Computed values

| Formula | Space group | Method | Spin-splitting energy ΔE (VB) [meV] | α (VB spin splitting) [eV Å] | Spin-orbit-induced spin splitting in the conduction band [meV] | Spin-splitting coefficient α_CB [eV Å] |
|---|---|---|---|---|---|---|
| InAgF4 | P21/c | r2SCAN + SOC | 0.00 | 0.00 | 0.00 | 0.00 |